- a Si dangling bond (backed by two Si and one Ge) near the interface of SiO2 on Si0.5Ge0.5(001) strained to Si, 0.8 Å into the Si0.5Ge0.5 from interface 2, total charge 0, reaction: Si-H + HF → Si-F + H2: HSE06 + transition-state theory with a kT/h prefactor (remark: one path at one site in one model; the reactants have a lower arrangement; not checked against measurements) base-10 logarithm of the zero-point-corrected forward rate in s⁻¹ at 125 °C -4.4, base-10 logarithm of the zero-point-corrected forward rate in s⁻¹ at 400 °C 2.9